| formula | case | theory | smallest O-Hf-O angle [degrees] | largest O-Hf-O angle [degrees] |
|---|---|---|---|---|
| gaseous HfCp(OH)3⁺ | doublet, cation of: (cyclopentadienyl)trihydroxohafnium | ωB97X-D3(BJ) | 109 | 114 |